DFT results

[DFT (r2SCAN)] K2LiNbO4 in P21/c, (110) surface: surface energy = 0.3 J/m^2
[DFT (r2SCAN)] Y3AlO6 in Cmc21, (221) surface (remark: may be polar): surface energy = 1.3 J/m^2
[DFT (r2SCAN)] Na3Ca2BiO6 (010) surface in Fddd: surface energy = 0.8 J/m^2
[r²SCAN+U+rVV10] Ba2V3O9 (110) surface in P21 (remark: may be polar): surface energy = 0.8 J/m^2
[DFT (r2SCAN)] scheelite-type SrCrO4 (001) surface, non-spin-polarized: surface energy = 0.5 J/m^2
[r²SCAN+rVV10] KSn3As3 (102) surface in Pnma: surface energy = 0.5 J/m^2
[DFT (r2SCAN)] Zn8MoTe7O32 (10-1) surface in C2: surface energy = 1.0 J/m^2
[DFT (r2SCAN)] V2RuGe (110) surface in Ama2: surface energy = 2.3 J/m^2
[DFT (r2SCAN)] CaPd2Au3 (11-20) surface in P6/mmm: surface energy = 1.1 J/m^2
[r²SCAN+rVV10] ZrRhCu2 (116) surface in I4/mmm: surface energy = 2.3 J/m^2
[DFT (PBEsol)] Nb2AlC MAX phase (0001) surface: surface energy = 2.5 J/m^2
[DFT (r2SCAN)] YMn8Fe4 (20-1) surface in Cm: surface energy = 1.8 J/m^2
[DFT (r2SCAN)] SmInS3 in Pnma, (100) surface: surface energy = 0.3 J/m^2
[r²SCAN+U] Li4Fe3Cr3Nb2O16 (20-1) surface in Cm (remark: may be polar): surface energy = 1.2 J/m^2
[DFT (r2SCAN)] Nb4NiGa in P4/mcc, (111) surface, no spin: surface energy = 2.5 J/m^2
[DFT (r2SCAN)] CaAl12 in I4/mmm, (301) surface: surface energy = 0.9 J/m^2
[DFT (PBEsol)] Li3Nd3Te2O12 (100) surface in Ia-3d (remark: may be polar): surface energy = 1.4 J/m^2
[r²SCAN+rVV10] LiGe2N3 in Cmc21, (010) surface: surface energy = 1.8 J/m^2
[r²SCAN+rVV10] Al4SnBi2Te (211) surface in I-42m: surface energy = 0.7 J/m^2
[DFT (r2SCAN)] ThPb (114) surface in I41/amd (remark: perhaps lowered by a distortion): surface energy = 0.8 J/m^2
[DFT (r2SCAN)] Fe6Ga (01-12) surface in R-3m: surface energy = 2.4 J/m^2
[DFT (r2SCAN)] Fe5Sn (311) surface in Cmmm: surface energy = 1.8 J/m^2
[r²SCAN+rVV10] Sn4TeS3 in Pm, (100) surface: surface energy = 0.3 J/m^2
[r²SCAN+rVV10] Zr3Ge2 (201) surface in P4/mbm: surface energy = 2.1 J/m^2